Simulation summary

Task: estimate the r2SCAN+rVV10 result for monoclinic SrAuSbTe3 in P2_1/m, #11.
Answer: me*[010] 0.12 mₑ, electron effective mass at 4° from the normal to the bc plane 0.44 mₑ and effective mass of electrons at an angle of 4° to the crystallographic c axis 2.5 mₑ

Task: estimate the r2SCAN meta-GGA result for hexagonal Zn4InGaO7 in P6_3/mmc, #194.
Answer: effective mass of conduction electrons within the a–b plane 0.23 mₑ and electron effective mass along the c axis 0.23 mₑ

Q: What does r2SCAN meta-GGA give for hexagonal CaIn2P2 in P6_3/mmc, #194?
A: The effective mass of conduction electrons within the a–b plane is 0.34 mₑ and the electron effective mass along the c axis is 0.22 mₑ.

Task: estimate the r2SCAN meta-GGA result for orthorhombic Gd2ZrO5 in Cmcm, #63.
Answer: electron effective mass along the c axis 0.57 mₑ, me*[010] 0.64 mₑ and a-axis electron effective mass 0.69 mₑ

Q: What does r2SCAN+rVV10 give for rhombohedral ordered Mg0.75Zn0.25Cl2 in R-3m, #166?
A: The effective mass of conduction electrons within the a–b plane is 0.46 mₑ and the electron effective mass along the c axis is 0.69 mₑ.

Q: What does r2SCAN+U give for orthorhombic Rb2FeGeF6 in Immm, #71?
A: The a-axis electron effective mass is 7.6 mₑ, the me*[010] is 7.8 mₑ and the electron effective mass along the c axis is 8.6 mₑ.

Q: What does r2SCAN+rVV10 give for C10H16ClNO in P21?
A: The me*[010] is 1.6 mₑ and the a-axis electron effective mass is 1.7 mₑ.

Task: estimate the r2SCAN+U result for kagome-staircase nickel orthovanadate.
Answer: a-axis electron effective mass 4.3 mₑ, me*[010] 7.4 mₑ and electron effective mass along the c axis 9.1 mₑ

Task: estimate the r2SCAN meta-GGA result for Tl2Sr(SeO4)2 in R-3m.
Answer: effective mass of conduction electrons within the a–b plane 1.1 mₑ and electron effective mass along the c axis 0.38 mₑ

Task: estimate the r2SCAN meta-GGA result for orthorhombic LiSrLaO3 in Pnma, #62.
Answer: me*[010] 0.90 mₑ, electron effective mass along the c axis 1.4 mₑ and a-axis electron effective mass 1.7 mₑ

Q: What does r2SCAN meta-GGA give for tetragonal ZnBeSe2 in P-4m2, #115?
A: The effective mass of conduction electrons within the a–b plane is 0.20 mₑ and the electron effective mass along the c axis is 0.59 mₑ.

Task: estimate the r2SCAN+U+rVV10 result for monoclinic KAgCoCl6 in C2, #5.
Answer: a-axis electron effective mass 10 mₑ and me*[010] 12 mₑ

Task: estimate the r2SCAN meta-GGA result for tetragonal LiMgScF6 in P4_2nm, #102.
Answer: effective mass of conduction electrons within the a–b plane 15 mₑ and electron effective mass along the c axis 15 mₑ

Task: estimate the r2SCAN meta-GGA result for monoclinic InAl2CrS6 in C2/c, #15.
Answer: electron effective mass at 3° from the normal to the bc plane 1.3 mₑ, me*[010] 2.5 mₑ and effective mass of electrons at an angle of 3° to the crystallographic c axis 4.4 mₑ

Task: estimate the r2SCAN meta-GGA result for triclinic Na2Mg(SeO4)2·2H2O in P-1, #2.
Answer: effective mass of electrons at an angle of 14° to [1−1−1] 0.54 mₑ, effective mass of electrons at an angle of 10° to [01−1] 0.56 mₑ and effective mass of electrons at an angle of 15° to [111] 0.58 mₑ

Q: What does r2SCAN+U give for triclinic Sr2Cr2O7 in P-1, #2?
A: The electron effective mass at 25° from the a axis is 11 mₑ, the effective mass of electrons at an angle of 4° to [1−1−1] is 14 mₑ and the effective mass of electrons (27° from the normal to the a–c plane) is 35 mₑ.